{"formula": "[InCl5(H2O)]²⁻ anion in water", "case": "octahedrally coordinated, singlet spin state", "xc": "B3LYP-D4/C-PCM with 12 explicit outer waters", "mean bond length ⟨In–Cl⟩ [Å]": 2.560, "average In–Ow bond distance [Å]": 2.318, "number of H-bonds donated by the solute to the outer waters": 2, "number of HOH···solute hydrogen bonds from the outer waters": 9}